Simulation summary

When P substituting for Sc at the Σ3 (112)[1-10] symmetric tilt grain boundary in L12 Al3Sc (1.22 solute atoms per nm²) is calculated with r²SCAN, the closest P-Sc approach is 2.72 Å, the closest P-Al approach is 2.72 Å, the QTAIM (Bader) atomic charge of the P solute is -1.74 e and the expansion normal to the boundary relative to the clean boundary is 0.02 Å.
When the reaction CH3C(O)OOH + Si(OH)(SiH3)2(OSiH3) → CH3COOH + Si(OH)(SiH3)(OSiH3)2 in aqueous solution (undissociated molecules at 1 mol/L in pure water, no explicit solvent) is calculated with ωB97M-V/SMD//B3LYP-D4 (remark: checked against only a few measurements), the ΔG of reaction (25 °C) is -549.6 kJ/mol and the Δ_rE (electronic) is -557.8 kJ/mol.
When CH3CHCH3/MoSi2(110) (tetragonal phase, Mo/Si-terminated) is calculated with rev-vdW-DF2 (remark: this method missed its lab check), the formation energy relative to CH4(g) and H2(g) is 1.51 eV.
When one impact of a neutral 15 eV He atom on clean W(100) surface (incident along the normal, on a line that passes 0.46 Å from W at the top and 1.80 Å from W 1.5 Å below the top, slab at 0 K, at the moment of the greatest force on the projectile) is calculated with r²SCAN molecular dynamics (remark: one trajectory, not a mean), the force acting on the projectile is 58.9 eV/Å, the d(projectile–nearest W) is 1.13 Å, the depth of the impinging particle referenced to the topmost atom of the host (positive downwards) is -1.00 Å and the projectile KE is 2.17 eV.
We ran rev-vdW-DF2 on an adsorbed tantalum cluster of 6 atoms on single-layer MoS2 (unreacted with the surface) (remark: the same calculation in r2SCAN+rVV10 missed its lab check; rests on an intact structure that is metastable against reacting with the surface) and found that its energy of the heaped or upright form less the flat-lying form is -2.77 eV.
We ran HSE on Al-doped wurtzite ZnO with Al on 12.5% of cation sites and charge-compensating vacancies on 6.25% of cation sites (stress-free, one quasi-random Zn39Al6O48 cell, single domain) (remark: not checked against measurements) and found that its stiffness coefficient C11 is 193 GPa, its stiffness coefficient C12 is 103 GPa, its stiffness coefficient C13 is 88 GPa, its stiffness coefficient C33 is 189 GPa and its stiffness coefficient C44 is 43 GPa.
We ran r²SCAN on O interstitial in low-density amorphous InGaZnO4 (5.24 g/cm³) (charge -2, as an oxide ion, with O bonded to Zn at 1.95 Å, In at 2.11 Å, In at 2.20 Å) (remark: a learned potential made the glass) and found that its highest harmonic LVM wavenumber of the defect in a rigid host is 527 1/cm and its Bader charge on that O atom is -1.28 e.
We ran HSE on a nearest-neighbor F(i)–Si(Ga) pair in wurtzite gallium nitride (space group P6_3mc, hexagonal) (in its lowest form at each charge) (remark: not checked against measurements) and found that its lowest principal value of the force dipole tensor at defect charge q = 0 (positive when it dilates the crystal) is 1.4 eV, its middle principal value of the elastic dipole tensor P_ij at q = 0 (positive = expands the crystal) is 3.0 eV and its maximum eigenvalue of the elastic dipole tensor P_ij for q = 0 (positive = expansive) is 3.4 eV.